Calculated properties

Formula; Space group; Functional; V/N [Å3/atom]
triclinic Hf₃TiO₈; P1̄, #2; r2SCAN; 11.1